DFT results

According to mBEEF, a tetragonal Al<sub>2</sub>SiTe(110) slab (I-42d, no. 122) (t<sub>film</sub> = 18.9 Å) has an ionisation energy of 5.4 eV. At the HSE06 hybrid DFT level, orthorhombic MgAl<sub>2</sub>Te<sub>4</sub> (Ama2, no. 40) shows an atomic volume of 33 Å3/atom. According to AM05, a Cs-for-K substitution in monoclinic KAuS<sub>3</sub> (C2/c, no. 15) (on 1 of 6 sublattice sites) (remark: doubtful: it includes the strain energy of another functional's geometry) has a substitution energy of -0.2 eV. According to DFT-LDA, a neutral vacant Au site in tetragonal YRhAu<sub>2</sub> (P4/mmm, no. 123) (periodic cell with 32 atoms) has an electronic DOS in a window of about ±0.4 eV centered on the Fermi energy of 0.182 states/eV per atom. At the r2SCAN meta-GGA level, a tetragonal Au<sub>2</sub>Cu<sub>2</sub>SnSb(100) slab (I4mm, no. 107) (t<sub>film</sub> = 6.2 Å) shows a nearest-neighbor distance averaged over all atoms of 2.638 Å, a slab thickness between the outermost nuclei of 4.466 Å and a closest atom–atom distance of 2.579 Å. At the HSE06 hybrid DFT level, a neutral Ge vacancy (site 1 of 6) in SnGe11 (P-4m2) (24-atom cell, Ge-rich) (remark: doubtful: it includes the strain energy of another functional's geometry) shows an energy of formation of 3.1 eV. According to DFT (PBEsol), Ag substituting for Zn in Zn3Ga5 (R-3m) (1 in 12) has a substitution energy of -0.1 eV. According to DFT-LDA, TlHfS2F (P21/m) (remark: doubtful: it includes the strain energy of another functional's geometry) has an E<sub>form</sub> of -1.9 eV/atom. According to WC, La6AlCrO2 (Fm-3m) has a net magnetization of 0.4 Bohr magnetons per atom. According to MACE-MPA-0 (machine-learned potential), tetragonal Fe<sub>2</sub>CoPtNi<sub>2</sub> (P4mm, no. 99) has a modulus of rigidity (Hill average) of 72.97 GPa, a modulus of elasticity (Hill average) of 193.9 GPa, a single-crystal elastic constant C11 of 307.7 GPa, a single-crystal elastic constant C12 of 83.54 GPa, a single-crystal elastic constant C13 of 170.1 GPa and a single-crystal elastic constant C33 of 239.7 GPa. At the mBEEF level, a tetragonal TiW<sub>4</sub>(101) slab (I4/m, no. 87) (t<sub>film</sub> = 8.6 Å) shows an electronic DOS in a window of about ±0.2 eV centered on the Fermi energy of 0.837 states/eV per atom. According to B1WC, orthorhombic GaSc<sub>2</sub>N<sub>3</sub> (Imm2, no. 44) has a theoretical band gap of 3.9 eV. According to r2SCAN meta-GGA, a tetragonal Hf<sub>2</sub>Rh<sub>2</sub>In(100) slab (P4/mbm, no. 127) (t<sub>film</sub> = 11.3 Å) (remark: doubtful) has an electronic DOS in a window of about ±0.2 eV centered on the Fermi energy of 0.474 states/eV per atom. According to r2SCAN meta-GGA, In substituting for Hg in Cu2HgSnS2Te2 (Fmm2) (1 in 4) has an electronic DOS in a window of about ±0.4 eV centered on the Fermi energy of 0.145 states/eV per atom. According to r²SCANh, a vanadium-for-Ta substitution in orthorhombic Ta<sub>2</sub>O<sub>5</sub> (Cmmm, no. 65) (on 1 of 8 sublattice sites) has a theoretical maximum gap around the Fermi energy of 2.981 eV and a theoretical gap between the highest occupied and lowest unoccupied levels of 2.981 eV. When Ta2O5 (phase not stated) is measured, the band gap is 4.0 eV (n-type). According to r2SCAN meta-GGA, Pb substituting for Ga in Zr4GaAl (P4/mcc) (1 in 4) has a substitution energy of 0.7 eV. At the r2SCAN meta-GGA level, a neutral vacant Sb site (site 2 of 4) in monoclinic Al<sub>3</sub>PSb<sub>2</sub> (Pm, no. 6) (periodic cell with 48 atoms) shows a theoretical maximum gap around the Fermi energy of 0.534 eV and a theoretical gap between the highest occupied and lowest unoccupied levels of 0.000 eV. According to BLYP, triclinic La<sub>3</sub>Ni<sub>3</sub>Au<sub>3</sub>Sn<sub>5</sub>Sb (P1, no. 1) (closely spaced dopants) (remark: doubtful: it includes the strain energy of another functional's geometry) has a pairwise interaction energy ΔE<sub>int</sub> (positive = repulsive) of -0.002 eV. At the r2SCAN meta-GGA level, an orthorhombic LaRu<sub>2</sub>GeN(100) slab (Cmcm, no. 63) (t<sub>film</sub> = 5.9 Å) shows an electronic DOS in a window of about ±0.2 eV centered on the Fermi energy of 0.643 states/eV per atom. According to MACE-MPA-0 (machine-learned potential), orthorhombic PdIn<sub>2</sub> (Fddd, no. 70) has an E<sub>form</sub> of -0.4 eV/atom. At the rVV10 level, a neutral vacant Nb site (site 1 of 2) in trigonal SnZrNb<sub>2</sub>S<sub>8</sub> (P3m1, no. 156) (vs. pure elements, 48 atoms/cell) shows an energy of formation of 3.9 eV. According to r2SCAN meta-GGA, a Ga-for-B substitution (next to 1 B and 8 Fe) in orthorhombic Fe<sub>6</sub>B<sub>2</sub>Ge (Immm, no. 71) (on 1 of 8 sublattice sites) has an electronic DOS in a window of about ±0.4 eV centered on the Fermi energy of 0.603 states/eV per atom, a spin polarization near the Fermi level of -37.92 %, a total magnetization of the cell of 53.45 μ_B and a largest local magnetic moment (spin contribution) of 2.608 μ_B. At the PET-OMAD-S (machine-learned potential) level, triclinic In<sub>3</sub>Ga<sub>3</sub>N<sub>3</sub>PAs<sub>2</sub> (P1, no. 1) shows a modulus of rigidity (Hill average) of 28.80 GPa, a modulus of elasticity (Hill average) of 77.80 GPa, a frequency of the highest optical mode at Γ in the computed cell of 547.5 cm⁻¹, a ΔH<sub>mix</sub> relative to In<sub>6</sub>N<sub>3</sub>PAs<sub>2</sub> (P31m) and Ga<sub>6</sub>N<sub>3</sub>PAs<sub>2</sub> (P31m) of 50.86 meV atom⁻¹, a Poisson's ratio (Voigt–Reuss–Hill average) of 0.351 and an empirical Vickers hardness estimate of 4.349 GPa. At the revTPSS level, Si4Sn3Ge (P-43m) shows an electronic DOS in a window of about ±0.4 eV centered on the Fermi energy of 0.034 states/eV per atom.